First-principles data

| crystal | space group | system | theory | result |
|---|---|---|---|---|
| Mo6Ag | Fmmm | (010) surface, 4.4 Å film | PBEsol | electronic density of states near the Fermi level (within about 0.2 eV) 0.980 states/eV per atom |
| Cu3Ni6SbSn2(10-10) slab | P-3m1 | 10.8 Å thin film | LDA | electronic density of states near the Fermi level (within about 0.2 eV) 0.637 states/eV per atom |
| Mg5Pd6Sn(001) slab | P2/m | 19.9 Å thin film | r²SCAN+rVV10 | electronic density of states near the Fermi level (within about 0.2 eV) 0.396 states/eV per atom |
| HgMnTe2 | R-3m | - | BEEF-vdW | electronic density of states near the Fermi level (within about 0.2 eV) 0.428 states/eV per atom; average Fermi velocity 5.419 10⁵ m/s; spin polarization near EF 21.25 %; maximum local spin moment 3.256 μB |